rev-vdW-DF2 gives an ordered monolayer of the sulfonic acid C18H38O3S (R-SO3H → RSO3* + ½ H2, R = octadecyl) on Mo(110) (clean surface) (4.09 molecules/nm², 2 per cell) (remark: not checked against measurements) a per-molecule reaction energy ΔE_r (from the uncoated surface and gaseous reactant, ΔE_r < 0 favorable) of -3.90 eV, a reaction energy per unit area relative to the uncoated surface and gas-phase molecules (negative = favorable) of -16.0 eV/nm² and a work function Φ of the uncoated substrate of 4.83 eV.
optB88-vdW on rev-vdW-DF2 geometries gives an ordered monolayer of the carboxylic acid C9H18O2 (R-COOH → RCOO* + H*, R = octyl, H* on a surface anion) on bare monoclinic HfO2(-111) (2.29 molecules per nm², 1 per cell) (remark: not checked against measurements) a per-molecule reaction energy ΔE_r (from the uncoated surface and gaseous reactant, ΔE_r < 0 favorable) of -3.54 eV.
optB88-vdW on rev-vdW-DF2 geometries predicts that an ordered monolayer of the thiol C11H24S (R-SH → RS* + H*, R = undecyl, H* on a surface anion) on bare α-Al2O3(0001) (2.56 molecules per nm², 1 per cell) (remark: not checked against measurements) has a per-molecule reaction energy ΔE_r (from the uncoated surface and gaseous reactant, ΔE_r < 0 favorable) of -2.75 eV.
BEEF-vdW on rev-vdW-DF2 geometries predicts that an ordered monolayer of the thiol C10H5F17S (R-SH → RS* + ½ H2, R = 1H,1H,2H,2H-perfluorodecyl) on Ru(0001) (clean surface) (3.17 molecules/nm², 2 per cell) (remark: not checked against measurements) has a per-molecule reaction energy ΔE_r (from the uncoated surface and gaseous reactant, ΔE_r < 0 favorable) of -2.51 eV and a work function Φ of the uncoated substrate of 5.23 eV.